Calculations on a neutral vacant Ga site (next to 2 As and 2 Sb) in Ga₃In₃AsSb₅ (Cm, monoclinic) (calculated in a cell of 36 atoms) with PBEsol yield an electronic density of states near the Fermi level (within about 0.4 eV) of 0.288 states/eV per atom.
Calculations on Cu₃Pd₄Pt (Pmma, orthorhombic) with HSE06 yield an electronic density of states near the Fermi level (within about 0.4 eV) of 0.455 states/eV per atom.